Simulation summary

| crystal | space group | functional | remark | magnetic moment per atom [μ_B/atom] |
|---|---|---|---|---|
| triclinic As3LaNi4O12 | P1, no. 1 | DFT-r2SCAN | - | 0.00 |
| Ni2HfSi | P63/mmc | DFT-r2SCAN | the magnetic order is undecided | 0.04 |
| monoclinic InGaO3 | C2/m | r2SCAN+rVV10 | - | 0.00 |
| tetragonal InNi6Si | P4/mmm, no. 123 | DFT-r2SCAN | the magnetic order is undecided | 0.00 |
| orthorhombic GeRh2 | Pnma, no. 62 | DFT-r2SCAN | - | 0.00 |
| rhombohedral CSc3 | R-3m, no. 166 | DFT-r2SCAN | - | 0.00 |
| BaCuS3 | P21 | DFT-r2SCAN | - | 0.00 |
| Ga2O4Zn spinel | - | r2SCAN+U | - | 0.00 |